Calculated properties

| crystal | symmetry | case | functional | remark | result |
|---|---|---|---|---|---|
| ferroelectric Pca2_1 HfO₂(001) film sandwiched between Ti-terminated TiN(111) electrodes under short-circuit conditions | - | 8 cation planes thick, rock-salt TiN strained to fit the film, abrupt single-domain model, polarization counted from cubic fluorite, with 1/2 O removed for each outermost cation at its top interface, polarized away from the top interface | RPBE on r²SCAN+rVV10 geometries | not checked against measurements | change in electron barrier height at the top interface relative to the stoichiometric interface 0.08 eV |
| H₂O* → OH* + H* on Ru(0001) precovered with 2.0 CH₂CHCHCH₂/nm² | - | 1.02 nm² of surface per periodic cell | harmonic transition-state theory on RPBE//rev-vdW-DF2 | - | log10 of the forward rate constant in s⁻¹ at 200 °C 6.4; log10 of the forward rate constant in s⁻¹ at 300 °C 7.4; log10 of the forward rate constant in s⁻¹ at 400 °C 8.2; log10 of the reverse rate coefficient in s⁻¹ per surface site at 300 °C, for unit coverages of the reacting species 4.6 |
| reaction AlH(CH3)2* → AlH(CH3)* + CH3* on Al/Sc-terminated Al3Sc(111) precovered with 2.5 (MeCp) per nm² | - | 2.03 nm² of surface per periodic cell | harmonic transition-state theory on r²SCAN+rVV10//rev-vdW-DF2 | the same calculation in rev-vdW-DF2 missed its lab check on clean surfaces' barriers; the surface itself rearranges; the layer rearranges into a higher form than its reference, and a lower one may exist; may include a further rebuilding of the surface | log10 of the forward rate constant in s⁻¹ at 200 °C 6.6; log10 of the forward rate constant in s⁻¹ at 300 °C 7.6; log10 of the forward rate constant in s⁻¹ at 400 °C 8.4 |
| zirconium | P6₃/mmc | dissolved Nb | r2SCAN meta-GGA | this method missed its lab check on differences between solutes | equilibrium activation enthalpy of vacancy-assisted diffusion, with its most stable site as the zero of energy 2.94 eV |
| formation of RuHBr(CO)₄ from Ru(CO)₄ and HBr by gas-phase oxidative addition | - | - | ωB97X-D3(BJ) | - | r_Br–H (broken bond, product geometry) 2.93 angstrom; BO_Mayer(Br–H) of the broken bond in the product 0.00; Ru-Br distance in the product (new bond) 2.53 angstrom; Ru–Br Mayer bond order in the product (new bond) 0.79; Ru-H distance in the product (new bond) 1.61 angstrom; Ru–H Mayer bond order in the product (new bond) 0.84 |
| Sc-doped antipolar orthorhombic Pbca HfO₂ with 6.25% Sc on the cation sites and 1.56% charge-compensating O vacancies on the O sites | - | epitaxial constraint: polar phase (001), biaxial strain 0%, orientation of lowest energy for this phase, 1 SQS, Hf₃₀Sc₂O₆₃ | HSE06 on r²SCAN+rVV10 geometries | not checked against measurements | energy relative to the polar o-phase (Pca2_1) film -10.5 meV per formula unit |
| bare Al(111) | - | Cl atom (in BCl2; bonded to B) of the adsorbed product of the step BCl3 → BCl2* + Cl*, coverage 0.91 per nm² | PBEsol ΔSCF on r²SCAN+rVV10 geometries | its lab check passed, but had no case like this; the product may have lower forms | BE(Cl 2p3/2) relative to the Fermi edge with single-line experimental calibration 199.01 eV |
| gaseous TaH2(CH3C(O)O)Cp2 | - | - | ωB97X-D3(BJ) | - | dipole moment 2.87 D |
| gas-phase dissociative electron attachment e⁻ + SiBr(OMe)3 → SiBr(OMe)2⁻ + OCH3 | - | - | CCSD(T)//ωB97X-D3(BJ) | not checked against measurements | 0 K thermochemical threshold energy 3.07 eV |
| trinickel silicide | Pm-3m | vacancy-mediated Ca diffusion, substitutional on the Ni site, paired with a Ni vacancy, chemical potentials limited by the elemental phases or spontaneous vacancy formation, competing compounds neglected | optB86b-vdW on r²SCAN geometries | the same calculation in r2SCAN missed its lab check; diffusion in real samples may be far faster | activation energy of diffusion with equilibrium vacancies, Ni-rich 2.14 eV; activation energy of diffusion with equilibrium vacancies, Si-rich 1.54 eV |
| wurtzite gallium nitride | P6₃mc | substitutional Sr on the Ga site, charge 0, spin 1/2, about Cs symmetry, nucleus: Ga with 4 N at 1.93 to 1.95 Å, 4.61 Å from the atom with the most spin, mean of 2 alike | HSE06 hybrid DFT | rough, as it's sensitive to the k-mesh; the isotropic part lacks core polarization | principal value of A(⁶⁹Ga) closest to zero 3.93 MHz; middle principal value of A(⁶⁹Ga) by magnitude -5.30 MHz; ⁶⁹Ga principal hyperfine coupling constant (largest in magnitude) -5.46 MHz |
| amorphous In-Ga-Zn-O (In:Ga:Zn = 10:1:1) | - | O atom (bonded to 4 In at 2.14 to 2.31 Å), sample 5, generated by quenching, no defect introduced | LAK on r²SCAN geometries | such values missed their lab check; a learned potential made the glass | ¹⁷O quadrupole coupling constant (C_Q) 2.68 MHz |
| reconstructed F-terminated amorphous Al₂O₃ | - | one impact of a neutral 25 eV H atom, normal-incidence trajectory, lateral offset 1.32 Å from F (0.7 Å above top) and 1.45 Å from Al (0.5 Å below top), T = 0 K | r²SCAN molecular dynamics | not checked against measurements; one trajectory, not a mean; a learned potential made the glass | number of slab bonds that remain broken 0.00 |
| molybdenum disilicide | I4/mmm | cleavage through a sheet of Ni on Mo sites in the (001) plane, C11b structure, Ni sheet of 2.44 nm⁻² or 1 per 4 primitive surface cells, uncharged cell, fracture plane between atomic layers spaced 1.33 Å, Si outermost on each face | PBEsol on rescaled r²SCAN geometries | not checked against measurements | change in relaxed work of separation per Ni atom (bulk-to-surface segregation energy, negative if embrittling) -2.04 eV; relative change in relaxed work of separation with respect to the pure crystal -15.2 %; relaxed cleavage energy (sum over both faces) 4.47 J/m2 |
| amorphous In-Ga mixed oxide with a molar In-to-Ga ratio of 1:5 | - | Ga atom (bonded to 5 O; 3.68 Å from the defect) at an O vacancy holding one H (charge -1; as H on metal; the missing O was bonded to 3 Ga; nearest metals Ga at 1.8 Å, Ga at 1.8 Å, Ga at 2.0 Å, Ga at 3.3 Å and Ga at 3.6 Å) | r2SCAN meta-GGA | such values missed their lab check; a learned potential made the glass; metals trap two of the electrons, and in HSE06 such forms are almost never as stable as charge +1 | C_Q(⁷¹Ga) -13.5 MHz; electric field gradient asymmetry parameter 0.77 |
| Re_4/ML-MoS₂ (ML = monolayer) | - | prior to any reaction with the substrate | r²SCAN+rVV10 in VASP | this method missed its lab check; rests on an intact structure that is metastable against reacting with the surface | heaped or upright minus flat-lying energy difference -1.58 eV |
| CH3C(C)O adsorbed on Si-terminated MnP-type RhSi(011) (axes b < a < c) precovered with 15.2 Si per nm² | - | 1.58 nm² cell | rev-vdW-DF2 | this method missed its lab check on clean surfaces; the surface itself rearranges | formation energy relative to CH₄(g), H₂O(g) and H₂(g) 2.78 eV; adsorption energy difference from the bare surface (positive if weaker) -0.34 eV |
| m-zirconia | - | pair made of substitutional C on the O site and substitutional Si on the Zr site, most favourable atomic arrangement for each defect charge | r2SCAN meta-GGA | the supercell may bias an open shell's anisotropy; not checked against measurements | linear strain dependence of the formation energy under in-plane biaxial tension on (001), defect charge +3, Fermi level pinned at the valence band edge -35 meV/%; formation energy strain slope, uniaxial tension ∥ [100], q = +3, EF − E_VBM = 0 -12 meV/% |
| bimolecular gas-phase insertion step SiCl₂ + RuOF₄ → RuO(SiCl₂F)F₃ | - | - | ωB97X-D3(BJ) | a species has a lower, rearranged form | r_Ru–F (broken bond, product geometry) 3.26 angstrom; BO_Mayer(Ru–F) of the broken bond in the product 0.00; Ru-Si distance in the product (new bond) 2.40 angstrom; Ru–Si Mayer bond order in the product (new bond) 0.81; Si-F distance in the product (new bond) 1.57 angstrom; Si–F Mayer bond order in the product (new bond) 1.22 |
| lone Nb adatom at a square-microfaceted A step on Pt(111) | - | - | RPBE | the adatom is metastable, as it's lower once it enters or rearranges the surface | step-foot site energy referenced to the terrace -1.377 eV |
| oxidation of the Si-Si bond in the silicon cluster model SiF₃-SiH₃ by aqueous H₂O₂/HF | - | +3 explicit H2O, [preassociated etchant] = 1 M, stepwise oxidation | r²SCAN-D4/SMD//B3LYP-D4 | this method missed its lab check; the change with temperature is unreliable | common logarithm of the transition-state theory (TST) rate per bond per second with 1 molar pre-associated etchant at 80 °C 7.4 |
| 2H-stacked MoSe₂ (P63/mmc) in which ruthenium substitutes for 4.17% of the molybdenum atoms (impurity density 6.7×10²⁰ cm⁻³) | - | bulk layered material, dopants in the neutral charge state, periodically repeated, pristine-host r2SCAN+rVV10 cell, C2v (mm2) point symmetry at the dopant site, without SOC | HSE06 on r²SCAN+rVV10 geometries | not checked against measurements | computed band gap of the pristine host 1.387 eV |
| dissociation of adsorbed IrF into adsorbed Ir and F on Ir(111) with 16.5 preadsorbed Si atoms per nm² | - | 1.03 nm² of surface per periodic cell | optB88-vdW//rev-vdW-DF2 | the same calculation in rev-vdW-DF2 missed its lab check on clean surfaces' barriers; the layer has a lower arrangement that the search missed; the surface itself rearranges; counts from the reactant's rearranged layer; the top may be too high, as its layer is in a higher form than the reactant's; the layer is metastable | ETS(covered) − ETS(clean), both relative to the gas phase -2.67 eV |
| 4H-silicon carbide | P6₃mc | substitutional La on the C site, 4H structure, La displaced from the hexagonal carbon site on relaxation, defect charge +3 | HSE06 hybrid DFT | from a small supercell, whose images affect the defect strongly | on-site spring constant k_min of lanthanum in the most compliant direction 9.4 eV/Å²; middle eigenvalue of the on-site force-constant matrix of La 23.0 eV/Å²; on-site force constant of La along the stiffest direction 31.8 eV/Å² |
| SiH₃I(a) → SiH₂I(a) + H(a) on CoSi₂(110)-Co/Si | - | - | optB88-vdW//rev-vdW-DF2 | the same calculation in rev-vdW-DF2 missed its lab check; it probably has a faster way to split | barrier height from the adsorbed reactant to the transition state 0.12 eV; saddle-point energy with respect to the gaseous reactant -1.24 eV |
| CoSi | P213 | randomly placed interstitial N atoms, 6.2 per 100 lattice sites, begun with parallel moments, atoms at rest, averaged over directions, two spin channels in parallel | PBEsol + Kubo-Greenwood | not checked against measurements; spin mixing could raise it; unreliable and perhaps mostly an artifact, as the method gives even the perfect crystal a sizable resistivity; the host has few or slow carriers, so it may be off severalfold | residual electrical resistivity 402 micro-ohm cm; residual resistivity per unit defect concentration 64 μΩ cm per % of sites |
| an extra S atom in amorphous Ti42Si8N50 | - | in one cell, at the highest saddle of the easiest endless path, with nearby atoms N 2.07, Si 2.14, Ti 2.29, Ti 2.55 Å away | r2SCAN meta-GGA | a learned potential made the glass | QTAIM charge on S -1.01 e; partial atomic volume Ω_S (rough estimate) 9.3 Å^3; Δr_max over all host atoms (found for N) 2.71 angstrom |
| gaseous Pd(hfac) | - | name: (hexafluoroacetylacetonato)palladium | binary-encounter-Bethe (BEB) theory on G0W0 levels//ωB97X-D3(BJ) | not checked against measurements | total electron ionization (EI) cross-section maximum 24.6 Å²; peak position of the electron-impact ionization cross section 100 eV |
| polar orthorhombic (Pca21) HfO2 with La on 3.12% of the cation sites and H on 1.56% of the anion sites | - | stress-free, one quasi-random Hf31LaO63H cell | DFT (PBEsol) | not checked against measurements | Hill average of the bulk modulus, KH 214 GPa; G_VRH 109 GPa |
| 6-fold site of α-AlF₃(01-12) | - | reaction AlI* + F* + SiI4(g) → AlI2* + SiFI3(g) at a top Al atom (originally bonded to 6 F), simulation cell with a 1.92 nm² cross-section parallel to the surface | RPBE//r²SCAN+rVV10 | not checked against measurements; a state may be metastable | ΔE of ligand uptake 0.99 eV |
| shorted capacitor of wurtzite AlN (0001) on Pt(111) and under Ti-ended TiN(111) | - | 8 cation planes thick, fcc Pt and rock-salt TiN strained to fit the film, abrupt single-domain model, polarized away from the top interface, planes counted from the interface that the polarization points away from | r²SCAN+rVV10 | not checked against measurements | mean Bader charge per cation in cation plane 1 2.39 e; mean Bader charge per cation in cation plane 2 2.40 e; mean Bader charge per cation in cation plane 3 2.40 e; mean Bader charge per cation in cation plane 4 2.40 e; mean Bader charge per cation in cation plane 5 2.40 e; mean Bader charge per cation in cation plane 6 2.40 e |
| amorphous In-Ga mixed oxide with a molar In-to-Ga ratio of 2:1 | - | O atom (bonded to 2 In and 1 Ga at 1.90 to 2.22 Å), sample 8, generated by quenching, no defect introduced | LAK on r²SCAN geometries | such values missed their lab check; a learned potential made the glass | ¹⁷O quadrupole coupling constant (C_Q) 2.62 MHz |